DFT results

Crystal & System & Method & Remark & Result \\
\hline
dissociation of adsorbed N$_{2}$H$_{4}$ into 2 adsorbed NH$_{2}$ on Ru(0001) with 2.0 preadsorbed CH$_{2}$CHCHCH$_{2}$ per nm² & slab cell with a surface area of 1.02 nm² & harmonic transition-state theory on optB88-vdW//rev-vdW-DF2 & the same calculation in rev-vdW-DF2 missed its lab check on clean surfaces' barriers & log10 k$_{fwd}$ (s⁻¹) at 200 °C 10.3; log10 k$_{fwd}$ (s⁻¹) at 300 °C 10.8; log10 k$_{fwd}$ (s⁻¹) at 400 °C 11.1; log10 of the backward rate constant in site⁻¹ s⁻¹ at 300 °C and unit coverages -6.8 \\
metathesis reaction HfI$_{4}$ + TiCl$_{4}$ → HfClI$_{3}$ + TiCl$_{3}$I in the gas phase & - & ωB97M-V//ωB97X-D3(BJ) & - & Eckart tunnelling correction κ for the highest-energy TS at 100 °C 1; Eckart tunnelling correction κ for the highest-energy TS at 200 °C 1; Eckart tunnelling correction κ for the highest-energy TS at 300 °C 1; Eckart tunnelling correction κ for the highest-energy TS at 400 °C 1 \\